When a Mg-on-Al substitution next to a Ti-on-Al substitution (Mg_Al–Ti_Al) in AlN (aluminum nitride) (charge -1, spin 1/2, about Cs symmetry, nucleus: N with 2 Al at 1.84 Å, 1 Ti at 1.90 Å and 1 Mg at 2.07 Å, 1.9 Å from the atom with the most spin) is calculated with DD-PBE0 on HSE06 geometries, the isotropic part of the nitrogen-14 hyperfine tensor is -3.54 MHz, the ¹⁴N dipolar HFCC A_dip (A∥ = A_iso + 2A_dip) is -0.47 MHz, the ¹⁴N nuclear quadrupole coupling constant is -0.80 MHz and the N↑ − N↓ in the atom's Voronoi cell is -0.008 electrons.
When a C-on-N substitution next to a Mg-on-B substitution (C_N–Mg_B) in BN (boron nitride) (space group No. 216) (charge -1, spin 1/2, about C3v symmetry, nucleus: N with 3 B at 1.50 Å and 1 Mg at 1.83 Å, 3.04 Å from the atom with the most spin, mean of 3 alike) is calculated with DFT-HSE06, the isotropic part of the nitrogen-14 hyperfine tensor is 2.10 MHz, the ¹⁴N dipolar HFCC A_dip (A∥ = A_iso + 2A_dip) is 0.92 MHz, the ¹⁴N nuclear quadrupole coupling constant is -3.39 MHz, the electric field gradient asymmetry parameter is 0.01, the N↑ − N↓ in the atom's Voronoi cell is 0.012 electrons and the s-orbital spin population in the atom's PAW sphere is 0.001 electrons.